| Compound | Case | Theory | Remark | Result |
|---|---|---|---|---|
| bare Ru(0001) | reaction Hf(NMe2)4 → C8H23HfN4* + H* (by C-H scission; Hf(NMe2)4 = tetrakis(dimethylamido)hafnium) at a full inhibitor layer of aniline (bound by aniline → C6H6N* + ½ H2; 1.9 per nm²), less one molecule per cell,, 1.57 nm² cell | r²SCAN+rVV10 | - | Bader net atomic charge of the reacting Ru at the saddle point 0.04 e; Bader net atomic charge of the reacting C at the saddle point 0.23 e; Bader net atomic charge of the reacting H at the saddle point -0.03 e |
| N on O's site in amorphous InGaZnO4 of low density (5.24 g/cm³) | at an O site originally bonded to Ga at 1.86 Å, Ga at 1.90 Å, Zn at 2.03 Å, Zn at 2.27 Å | HISS | a learned potential made the glass; not checked against measurements, and a related check on crystals missed; one site in one model; includes a lasting rearrangement of the glass | (+/−) charge transition level below the CBM 1.91 eV; (+/−) charge transition level above the VBM 1.45 eV |
| Σ51 (117)[1-10] symmetric tilt grain boundary in CsCl-type RuAl | - | DFT-r2SCAN | - | closest Al-Al approach 2.67 angstrom; shortest aluminum-ruthenium distance 2.41 angstrom; closest Ru-Ru approach 2.57 angstrom |
| bare CoSi2(111), ending in a Si-Co-Si trilayer | C atom (in C4CoO4; bonded to O and Co, and to Co and Si of the surface) of reacted Co2(CO)8 (split into 2 × C4CoO4 (on Co and Si)), coverage 0.91 per nm² | r²SCAN ΔSCF on r²SCAN+rVV10 geometries | not checked against measurements; other products may be lower | C 1s core-electron binding energy shift (ΔCEBE) from the C with bonded neighbours O and Co in Co2(CO)8 vapour, once the pre-adsorption work function is added to the surface value -2.73 eV; initial-state part of the C 1s shift (relative to C bonded to O and Co in gaseous Co2(CO)8, after adding the adsorbate-free surface's work function) 0.34 eV; final-state (screening) part of the C 1s shift (relative to C bonded to O and Co in gaseous Co2(CO)8, after adding the adsorbate-free surface's work function) -3.07 eV |
| α-cristobalite SiO2 (101) with silanol number αOH = 4.9 nm⁻² (single silanols) | C atom (in C7H10HfN; bonded to 3 H and N) of the adsorbed product of the step O-Hf(C5H5)(NMe2)2* → O-Hf(C5H5)(NMeCH2)* + HNMe2 (earlier: HfCp(NMe2)3 binds at O-H and loses NMe2 as HNMe2), 0.61 nm⁻² coverage | r²SCAN on r²SCAN+rVV10 geometries | the product may have lower forms | ground-state Bader charge of C 0.39 e; QTAIM charge of C in the presence of the core hole, including the hole's charge -0.73 e; Bader electron gain ΔN of the adsorbate in response to core ionization (overestimates the transferred charge) 0.10 |
| vacuum-separated HfO2 (010) slab containing 6 cation planes and constructed from the non-centrosymmetric orthorhombic structure (space group Pca2_1) | bulk polarization along c, pristine surfaces | r²SCAN+rVV10 | not checked against measurements | mean d(M–O_2c) at the surface 1.98 angstrom; mean Bader charge qB of μ_2-O at the surface -1.23 e; mean d(M–O_4c) at the surface 2.21 angstrom; mean Bader charge qB of μ_4-O at the surface -1.36 e |
| gaseous Zr(NH2)3(NMe2) | name: triamido(dimethylamido)zirconium | r²SCAN-D4//ωB97X-D3(BJ) | not checked against measurements; more diffuse functions might bind the anion more; the ion is at best metastable | EA_ad -0.45 eV; anion vertical detachment energy 0.22 eV |
| gaseous Ga2(C7H10NO)2(Me)4 (C7H10NO has SMILES [O-]N=C1CC2CCC1C2) | from the crystal with space group C2/c, 2 formula units per primitive cell | rev-vdW-DF2 | - | electric dipole moment 0.00 D; average Ga–O bond length 1.943 angstrom; average Ga–N bond length 2.064 angstrom; average Ga–C bond length 1.972 angstrom |
| TaN/Al0.75Sc0.25N/TaN stack in short circuit ((0001)-oriented wurtzite film, Ta-terminated (111) electrodes) | 8-cation-layer film, minority cations ordered in zigzag chains, NaCl-type TaN electrodes strained to the film's lattice, monodomain, sharp interfaces | LDA on r²SCAN+rVV10 geometries | the same calculation in r2SCAN+rVV10 missed its lab check; an electrode reconstructed; includes any change in the interface's bonding | electron barrier change ΔΦn upon polarization switching (away from the electrode minus toward it) -0.20 eV |
| Si(111) with one Cl on each top Si atom | etch step Cl(g) → Cl (on the site's own Si), with the surface's Si-Si and Si-Si (the named bond) parted (the first reaction of Cl• near the Si-Si back bond of (*Si)2SiCl2; once the site has reacted with 1 Cl2), surface area of 1.15 nm² per cell | HSE06-D3(BJ)//r²SCAN+rVV10 | this method missed its lab check on barriers; an adsorbed atom starts beneath the surface; another bond may react more easily; includes the strain of a crowded layer; semilocal DFT tends to lower or remove radicals' barriers; without the halogen atom's spin-orbit coupling | ΔETS (relative to the separated reactants) 0.15 eV |
| aluminum nitride (AlN) | tantalum dopant on an aluminum site, chemical potentials referenced to the elemental phases | r²SCAN with HSE06 band edges | not checked against measurements | formation energy for EF in the middle of the band gap 2.63 eV; thermodynamically stable charge state at EF = E_VBM + Eg/2 2 e |
| amorphous Al2O3 surface bearing 7.2 OH groups per nm² | reaction O-H* + SiMe(NMe2)3 → O-SiMe(NMe2)2* + HNMe2 (SiMe(NMe2)3 = tris(dimethylamino)(methyl)silane), 1.11 nm² surface unit cell, gas-phase pressure of 10 Pa | transition-state theory on ωB97M-V//r²SCAN+rVV10 | r2SCAN+rVV10 missed its lab check on sticking probabilities; a higher saddle may lie on the way; one patch of a glass that a learned potential made; the slab has a lower form | Arrhenius activation energy at 250 °C, relative to the adsorbed state 0.83 eV; log k (base 10, k in s⁻¹) for the surface reaction from the adsorbed state at 250 °C 3.7; log10 of the reverse rate constant in s⁻¹ at 250 °C 12.6; log10 of the reactive sticking probability at 250 °C -6.7 |
| BH2F on the (321) surface of molybdenum | - | rev-vdW-DF2 | - | ΔZPE of adsorption 0 eV; net QTAIM charge on the adsorbate -0.77 e; change in work function due to adsorption of one adsorbate per 1.11 nm² 0.06 eV; highest harmonic vibrational frequency of the adsorbate 1657 cm^-1 |
| amorphous phase of In-Ga-Zn-O with 1:3:6 cation stoichiometry | O atom (bonded to 1 In, 2 Ga and 1 Zn; 2.99 Å from the defect) at an O vacancy holding one H (charge -1; as H on metal; the missing O was bonded to 1 Ga and 2 Zn; nearest metals Ga at 1.5 Å, Zn at 1.7 Å, Zn at 1.8 Å, Zn at 2.7 Å and Ga at 3.3 Å) | DFT-r2SCAN | such values missed their lab check; a learned potential made the glass; metals trap two of the electrons, and in HSE06 such forms are almost never as stable as charge +1 | ¹⁷O C_Q 3.71 MHz; EFG asymmetry parameter η 0.66 |
| F2 adsorbed on bare NiAl(110) | coverage 1.08 per nm², reacted: split into 2 × F (on Al), 1 F-F bond opened | r²SCAN+rVV10 | - | Bader charge of the adsorbate, summed over its original atoms -1.91 e; change in surface work function due to the adsorbate 0.09 eV |
| gas-phase reaction Ta(nPr)Cl4 → TaCl4 + nPr | - | a collision-limit estimate on ωB97M-V//PBE0-D3(BJ) | not checked against measurements | log10 of an upper bound on the high-pressure rate constant in s⁻¹ at 200 °C -2.9; log10 of an upper bound on the high-pressure rate constant in s⁻¹ at 300 °C 1.1; log10 of an upper bound on the high-pressure rate constant in s⁻¹ at 400 °C 3.9 |